Calculations on the loss of NH2 from GeCl(NH2)2 to give GeCl(NH2) in the gas phase with ωB97M-V//ωB97X-D3(BJ) (remark: not checked against measurements) yield a bond dissociation energy at 0 K of 1.38 eV.